| crystal | space group | system | method | remark | result |
|---|---|---|---|---|---|
| a shorted capacitor of wurtzite Al0.67Sc0.33N (0001) between Pt(111) electrodes | - | 8 cation planes thick, ordered alloy with zigzag chains of the rarer cation, fcc Pt strained to fit the film, abrupt single-domain model, with Al in place of the metal of the electrode's first plane at its top interface, polarized toward the top interface, planes counted from the interface that the polarization points away from | r²SCAN+rVV10 | not checked against measurements; an electrode reconstructed | polar cation–anion off-centring along the film normal in cation layer 1 0.42 Å; polar cation–anion off-centring along the film normal in cation layer 2 0.49 Å; polar cation–anion off-centring along the film normal in cation layer 3 0.49 Å; polar cation–anion off-centring along the film normal in cation layer 4 0.49 Å; polar cation–anion off-centring along the film normal in cation layer 5 0.49 Å; polar cation–anion off-centring along the film normal in cation layer 6 0.49 Å |
| CoCp2 adsorbed on Ge(100)-(2×1), with one Cl on each dimer atom | - | coverage 0.78 per nm², intact | r²SCAN+rVV10 | the gap nearly closes, so it's sensitive to the cell and method | d_min(H_ads···Cl_surf), nonbonded 2.84 Å; largest change in cobalt-carbon bond length on adsorption -0.074 Å; largest change in d(C–C) from the free to the adsorbed molecule 0.015 Å |
| amorphous Si4O5N2 | - | reaction Si-N + HCl → Si-Cl + H-N of one molecule with one Si-N bond, at one 1.73 Å bond picked as typical, with the attacked Si bonded to 2 O and 2 N, and the leaving N to 3 Si at angles of 107° and 129° to the bond | r²SCAN+rVV10 | a learned potential made the glass | zero-point contribution to the precursor-state energy (referenced to the gas-phase molecule and pristine glass) 0.05 eV |
| rhodium aluminide (RhAl) | Pm-3m | vacancy-mediated Sc diffusion, on Rh's site, paired with a vacancy of Rh | r2SCAN | this method missed its lab check; may not be converged with the cell's size; an upper bound | E_a for diffusion at constant c_v 3.55 eV |
| ditantalum carbide (Ta2C) | P-3m1 | Be_i | PBEsol on r²SCAN geometries | not checked against measurements | dissolution energy of Be, referenced to bulk Be 1.62 eV |
| Ti48Si12C40 (amorphous) | - | melt-quenched | r²SCAN on PBEsol geometries | some light atoms bonded to each other; a learned potential made the glass | DOS at E_F 0.43 states/(eV atom) |
| FSG dielectric (SiOF) with [F] = 7 at.% (Si36F8O68) | - | reaction Si-O + HBr → Si-Br + H-O of one molecule with one Si-O bond, at one 1.62 Å bond picked for a low transition state, with the attacked Si bonded to 1 F and 3 O, and the leaving O to 2 Si at an angle of 122° to the bond, with the molecule beside it, before it reacts | r²SCAN+rVV10 | the glass is a bond-switching model | distance of the departing oxygen atom from the attacked silicon atom 1.62 Å; Si–Br distance (attacked atom to the molecule's Br) 3.72 Å; separation between the incoming molecule's Br and the transferred H 1.42 Å; distance between the leaving-group oxygen and the transferring hydrogen 3.11 Å |
| heavily doped GaAs (F-43m) with 3.12% substitution of Ga by Hf ([Hf] = 6.9×10²⁰ cm⁻³) | - | periodic array of neutral dopants, at the undoped r2SCAN lattice, no spin-orbit coupling | r2SCAN | the same calculation in HSE06 missed its lab check; dopant states pin the Fermi level, so the carrier count is an estimate | calculated ΔE_g on doping (host-like band edges) 0.148 eV |
| WH3Cl2 + H2 → WH4Cl + HCl (gas-phase protonolysis) | - | - | PW6B95-D3(BJ)//ωB97X-D3(BJ) | the same calculation in ωB97M-V missed its lab check on transition metals' reaction enthalpies; strong spin-orbit coupling is left out | reaction enthalpy ΔH_r (298 K) 145.7 kJ/mol |
| the gas-phase ligand exchange Sn(N(CH3)2)4 + Si2H6 → SnH(N(CH3)2)3 + CH3N(CH3)SiH2SiH3 | - | - | PW6B95-D3(BJ)//ωB97X-D3(BJ) | not checked against measurements | reaction enthalpy ΔH_r (298 K) -38.2 kJ/mol |
| first transition state in the aqueous cleavage of the Si-O bond of Si(OSiH3)(OH)F-OSiH3 (a cluster model of SiO2) by HO2⁻ (keeping its O-O bond) | - | 3 further explicit waters, etchant at 1 mol/L, associative path; at this point: Si-O forms | B3LYP-D4/C-PCM | - | r(Si–O_leaving) 1.632 Å; modulus of the imaginary frequency ω_i 106 cm⁻¹; bond-forming Si–O distance 2.434 Å; angle between the incoming and leaving groups at the reaction center 81 ° |
| amorphous In-Zn-O with In:Zn = 1:3 | - | O atom (bonded to 1 In and 3 Zn; to 2 In and 2 Zn without the defect; 3.86 Å from the defect) at interstitial H (charge -1; as a hydroxyl; nearest metals Zn at 2.4 Å, Zn at 2.9 Å, In at 2.9 Å, Zn at 2.9 Å and In at 3.0 Å) | r2SCAN | such values missed their lab check; a learned potential made the glass; it may ionize in a larger cell; metals trap two of the electrons, and in HSE06 such forms are almost never as stable as charge +1; includes a lasting rearrangement of the glass; the sign means little, as η is near 1 | C_Q(¹⁷O) 2.91 MHz; EFG asymmetry parameter η 0.98 |
| tungsten monocarbide (WC) | P-6m2 | V_W–Ar complex | r2SCAN | not checked against measurements; the small cell strains the interstitial, raising its energy | base-10 logarithm of the number of vacancies per host atom needed to bind half of the argon atoms at 100 °C -121.9; base-10 logarithm of the number of vacancies per host atom needed to bind half of the argon atoms at 400 °C -67.6; base-10 logarithm of the number of vacancies per host atom needed to bind half of the argon atoms at 800 °C -42.4 |
| gaseous WO | - | name: tungsten monoxide | binary-encounter-Bethe (BEB) theory on G0W0 levels//ωB97X-D3(BJ) | not checked against measurements; a ground state's spin is unsure | electron-impact TICS at 8 eV 0.0814 Å²; electron-impact TICS at 10 eV 0.737 Å²; electron-impact TICS at 12 eV 1.59 Å²; electron-impact TICS at 15 eV 2.75 Å²; electron-impact TICS at 20 eV 4.48 Å²; electron-impact TICS at 30 eV 6.36 Å² |
| MgO | Fm-3m | Pb on Mg's site, charge +2, no free-carrier scattering, 1e20 defects/cm³ | PBEsol (partly with r²SCAN force constants) + T-matrix and Boltzmann transport | the same calculation in r2SCAN missed its lab check on dopants that give free carriers; the defect's scattering is probably a little low | lattice thermal conductivity at room temperature with defect scattering from force-constant changes only 45.5 W/(m K) |
| O monovacancy next to 2 Al substituted for 2 Hf near the interface of amorphous InGaZnO4 capped with amorphous HfO2 | - | 5.7 Å into the amorphous HfO2 from interface 1 | HISS | one site in one model; shallow levels aren't counted; the defect moves or rebonds away from this site; includes a wider rearrangement of the stack | equilibrium trap charge state with E_F at E_v of a-InGaZnO4 4 e; stable charge state at the CBM of amorphous InGaZnO4 1 e |